DFT results

Crystal  Symmetry  System  Theory  Remark  Result
tetragonal Y2Ni4CuAs3  P-4m2  V_As (q = 0) defect (4-fold site), 30-atom host supercell  LDA  doubtful: the average over energy may be far from the value at the Fermi level itself, and can even change the other way  density of states within about 0.4 eV of the Fermi level 0.675 states/eV per atom
tetragonal VWGeSi3  P4mm  (110) surface, 11.3 Å thick layer  rMS-RPBEl  -  density of states within about 0.2 eV of the Fermi level 0.599 states/eV per atom
triclinic CuNbO3  P-1  (010) surface, 18.0 Å thick layer  HSE06  doubtful: it includes the strain energy of another functional's geometry  surface energy 0.56 J/m²
rhombohedral double perovskite Ba2BiTaO6  -  Ir_Ta defect, 1 in every 4 substituted  r2SCAN  -  net spin moment of the cell 2 μB; largest spin moment on one atom 1.022 μB
orthorhombic Zr3CoGe2  Pnma  (001) surface, 10.4 Å thick layer  PBEsol  -  surface energy 1.87 J/m²
monoclinic ordered Ta0.375Nb0.625P  Cm  V_Nb (q = 0) defect (site 2 of 5), pure-element reservoirs, 32-atom supercell  rMS-RPBEl  doubtful: it includes the strain energy of another functional's geometry  formation energy 4.68 eV
Hf2Sn3Se10  C2/m  -  rVV10  -  density of states within about 0.4 eV of the Fermi level 0.355 states/eV per atom
monoclinic TaAlB  C2/c  Ga_B defect, 1 in every 10 substituted  r2SCAN+SOC  doubtful: it includes the strain energy of another functional's geometry  substitution energy 2.81 eV